Simulation summary

## Σ3 (111)[1-10] symmetric tilt CSL boundary in CsCl-type RhAl with Rh substituted by Zr, Rh-site substitution at the site of greatest compression, GB area per solute 0.61 nm²
DFT-r2SCAN results
remark: not checked against measurements
segregation energy from a substitutional site in bulk RhAl (negative if bound): -2.04 eV